Simulation summary

Crystal, Theory, Remark, Result
Ca(111) (Fm-3m)/W(111) (Im-3m) interface, r2SCAN+rVV10, -, work of separation 2.45 J/m²; smallest cross-interface atomic separation 2.86 Å; Φ(Ca) − Φ(W) -1.07 eV
YF3(010) (Pnma)/CdSe(110) (F-43m) interface, r2SCAN+rVV10, -, work of separation 0.375 J/m²; smallest cross-interface atomic separation 2.53 Å; interface dipole barrier 0.0229 eV
TaC(100) (Fm-3m)/PtCoO2(11-20) (R-3m) interface, r2SCAN+rVV10, -, work of separation 2.32 J/m²; smallest cross-interface atomic separation 2.13 Å; Φ(TaC) − Φ(PtCoO2) -1.21 eV
Mo(110) on LaAlO3(10−14) (rhombohedral perovskite structure), r2SCAN+rVV10, this method failed a lab check: a work of adhesion's change between two substrates, work of separation 1.89 J/m²; metal–substrate work of adhesion Wa (not exceeding 2σ_metal) 1.89 J/m²; contact angle 116 deg
"InSb(110) (F-43m)/SiGe(110) (F-43m) interface, lattice match 2", r2SCAN+rVV10, -, work of separation 1.46 J/m²; smallest cross-interface atomic separation 2.56 Å; interface dipole barrier -0.611 eV
LiI(100) (Fm-3m)/Y2Si2O7(110) (C2/m) interface, r2SCAN+rVV10, -, work of separation 0.679 J/m²; smallest cross-interface atomic separation 1.86 Å; interface dipole barrier 0.672 eV
Cu3Al(001) (Pmmn)/Cu3Ge(001) (Pmmn) interface, r2SCAN+rVV10, -, work of separation 3.03 J/m²; smallest cross-interface atomic separation 2.54 Å; Φ(Cu3Al) − Φ(Cu3Ge) 0.322 eV
NbSe2(0001) (P6_3/mmc)/Bi2Se3(0001) (R-3m) interface, r2SCAN+rVV10, this method failed a lab check: work of separation, work of separation 0.284 J/m²